We ran r2SCAN+rVV10 with HSE06 band edges on F on O's site in TeO2 (space group C2/c) (in the growth that favours it most) (remark: further charges may be stable) and found that its formation energy at the VBM for charge state +1 is -1.17 eV, its formation energy at the VBM for charge state 0 is 1.40 eV and its formation energy at the VBM for charge state -1 is 3.81 eV.
When a missing oxygen atom in La2Si2O7 (space group P1, no. 1) (site 1a at 0.64 0.04 0.01) is calculated with r2SCAN with HSE06 band edges (remark: further charges may be stable), the unpaired-electron count n_unp at a net charge of +2 is 0.00, the unpaired-electron count n_unp at a net charge of 0 is 0.00 and the unpaired-electron count n_unp at a net charge of -1 is 1.
We ran DFT-HSE06 on a substitutionally disordered alloy of CuSc0.5Ga0.5O2 (space group R-3m, no. 166) and found that its calculated band gap is 3.1 eV.
We ran DFT-HSE06 on a substitutionally disordered alloy of In0.367Ga0.633N (space group P6_3mc, no. 186) and found that its calculated band gap is 2.0 eV.